According to MS-PBEl, the (010) surface of Ba4Ag2N (P21/m) (7.7 Å film) (remark: doubtful: the cells may differ in a second way, such as a distortion that only some of them made, so their differences needn't come from the stated change) has a DOS near EF (about ±0.2 eV) of 0.724 states/eV per atom.